Task: estimate the r²SCAN result for an O atom (bonded to 2 In and 2 Zn; 2.70 Å from the defect) at interstitial H (charge -1; as H on metal; nearest metals Zn at 1.6 Å, Zn at 1.7 Å, Ga at 3.0 Å, In at 3.1 Å and Zn at 3.1 Å) in amorphous InGaZnO4 with a low mass density of 5.24 g cm⁻³ (remark: such values missed their lab check; a learned potential made the glass; usually not the lowest form at this charge; includes a lasting rearrangement of the glass).
Answer: ¹⁷O quadrupole coupling constant (C_Q) -1.62 MHz and quadrupole asymmetry parameter η 0.71